Compound, Case, Functional, Remark, Bader atomic charge q(Al) in the electronic ground state [e], "net Bader charge of the core-ionized aluminum atom, core-hole charge included [e]"
amorphous Al2O3 surface with F at an areal density of 7.2 atoms/nm², "surface Al atom (bonded to 3 O, and to F of the adsorbate; 2.8 Å below the adsorbate-free surface's top heavy atom) beside reacted XeF2 (split into Xe (with no bond to the surface) and 2 × F (on Al)), adsorption density 0.90 nm⁻²", r2SCAN on r2SCAN+rVV10 geometries, "one small patch, and a learned potential made the glass; the surface is metastable, as it has a lower form; other products may be lower", 2.49, 2.97
"bare, unpassivated (10-10) AlN", "surface Al atom (bonded to 3 N, and to Cl of the adsorbate; level with the adsorbate-free surface's top heavy atom; Al-N 1.84 to 1.91 Å, Al-adsorbate Cl 2.29 Å; one of 2 alike) beside intact adsorbed HfCl4, adsorption density 1.08 nm⁻²", r2SCAN on r2SCAN+rVV10 geometries, -, 2.40, 2.62
"bare, unpassivated (110) RuAl", "surface Al atom (bonded to 6 Ru and 3 Al, and to Cl of the adsorbate; level with the adsorbate-free surface's top heavy atom; one of 2 alike) beside reacted Cl2 (split into 2 × Cl (on Al and Ru)), adsorption density 1.00 nm⁻²", r2SCAN on r2SCAN+rVV10 geometries, other products may be lower, 1.90, 0.60